Computed values

| Crystal | Space group | Case | Functional | Remark | Result |
|---|---|---|---|---|---|
| AsGa | - | oxygen dopant on an arsenic site, total spin moment of 1 μB in the 0 charge state and 0 μB in the -1 charge state | DD-r2SCAN | one charge is never the lowest (negative U); from an extrapolated curve; such values missed their lab check | lattice relaxation energy in charge state 0, starting from the relaxed structure of charge state -1 0.95 eV |
| m-HfO2 | - | zirconium dopant on a hafnium site next to a lanthanum dopant on a hafnium site, total spin moment of 2 μB in the +1 charge state and 1 μB in the 0 charge state | HISS | from an extrapolated curve; such values missed their lab check | lattice relaxation energy in charge state +1, starting from the relaxed structure of charge state 0 1.28 eV; Huang–Rhys factor for lattice relaxation after the charge-state change 0 → +1, evaluated in charge state +1 31 |
| GaN | - | gallium vacancy next to an iron dopant on a gallium site, total spin moment of 2 μB in the 0 charge state and 3 μB in the -1 charge state | hybrid DFT (HSE06) | the spin is unsure; may be a broken-symmetry spin state; such values missed their lab check | lattice relaxation energy in charge state 0, starting from the relaxed structure of charge state -1 0.48 eV; Huang–Rhys factor for lattice relaxation after the charge-state change -1 → 0, evaluated in charge state 0 11; effective vibrational energy ħΩ of the charge 0 state along the 0/-1 configuration coordinate 34 meV; lattice relaxation energy in charge state -1, starting from the relaxed structure of charge state 0 0.46 eV; Huang–Rhys factor for lattice relaxation after the charge-state change 0 → -1, evaluated in charge state -1 10; effective vibrational energy ħΩ of the charge -1 state along the 0/-1 configuration coordinate 37 meV |
| GaInO4Zn | P2/m | tungsten dopant on an indium site next to a tin dopant on an indium site, ordered cations, on the In site with 6 O neighbours (mean 2.19 Å) and the In site with 6 O neighbours (mean 2.19 Å), spin 1 μB at q = +3 and 2 μB at q = +2, metastable configuration at q = +2 | DFT (r2SCAN) | the pair isn't bound at some charges; from an extrapolated curve; such values missed their lab check | lattice relaxation energy in charge state +2, starting from the relaxed structure of charge state +3 0.78 eV; Huang–Rhys factor for lattice relaxation after the charge-state change +3 → +2, evaluated in charge state +2 17 |
| OZn | - | oxygen vacancy next to a copper dopant on a zinc site, total spin moment of 1 μB in the 0 charge state and 0 μB in the -1 charge state | DFT (r2SCAN) | one charge is never the lowest (negative U); such values missed their lab check | lattice relaxation energy in charge state 0, starting from the relaxed structure of charge state -1 0.59 eV; Huang–Rhys factor for lattice relaxation after the charge-state change -1 → 0, evaluated in charge state 0 22; effective vibrational energy ħΩ of the charge 0 state along the 0/-1 configuration coordinate 20 meV; lattice relaxation energy in charge state -1, starting from the relaxed structure of charge state 0 0.70 eV; Huang–Rhys factor for lattice relaxation after the charge-state change 0 → -1, evaluated in charge state -1 22; effective vibrational energy ħΩ of the charge -1 state along the 0/-1 configuration coordinate 26 meV |
| wurtzite AlN | P63mc | vanadium (V, which isn't a vacancy) on Al's site, net spin 2 μB at charge 0 and 3 μB at charge -1 | hybrid DFT (HSE06) | such values missed their lab check | lattice relaxation energy in charge state 0, starting from the relaxed structure of charge state -1 0.80 eV; Huang–Rhys factor for lattice relaxation after the charge-state change -1 → 0, evaluated in charge state 0 9.0; effective vibrational energy ħΩ of the charge 0 state along the 0/-1 configuration coordinate 82 meV; lattice relaxation energy in charge state -1, starting from the relaxed structure of charge state 0 0.76 eV; Huang–Rhys factor for lattice relaxation after the charge-state change 0 → -1, evaluated in charge state -1 9.2; effective vibrational energy ħΩ of the charge -1 state along the 0/-1 configuration coordinate 75 meV |
| monoclinic O2Zr | P21/c | carbon interstitial defect, total spin moment of 0 μB in the +2 charge state and 1 μB in the +1 charge state | hybrid DFT (HSE06) | one charge is never the lowest (negative U); such values missed their lab check | lattice relaxation energy in charge state +2, starting from the relaxed structure of charge state +1 1.63 eV; Huang–Rhys factor for lattice relaxation after the charge-state change +1 → +2, evaluated in charge state +2 33; effective vibrational energy ħΩ of the charge +2 state along the +2/+1 configuration coordinate 46 meV; lattice relaxation energy in charge state +1, starting from the relaxed structure of charge state +2 1.24 eV; Huang–Rhys factor for lattice relaxation after the charge-state change +2 → +1, evaluated in charge state +1 24; effective vibrational energy ħΩ of the charge +1 state along the +2/+1 configuration coordinate 47 meV |
| beta-Si3N4 | P63/m | C on Si's site, net spin 0 μB at charge 0 and 1 μB at charge -1 | HISS | one charge is never the lowest (negative U); such values missed their lab check | lattice relaxation energy in charge state 0, starting from the relaxed structure of charge state -1 1.81 eV; Huang–Rhys factor for lattice relaxation after the charge-state change -1 → 0, evaluated in charge state 0 22; effective vibrational energy ħΩ of the charge 0 state along the 0/-1 configuration coordinate 78 meV; lattice relaxation energy in charge state -1, starting from the relaxed structure of charge state 0 2.04 eV; Huang–Rhys factor for lattice relaxation after the charge-state change 0 → -1, evaluated in charge state -1 43; effective vibrational energy ħΩ of the charge -1 state along the 0/-1 configuration coordinate 44 meV |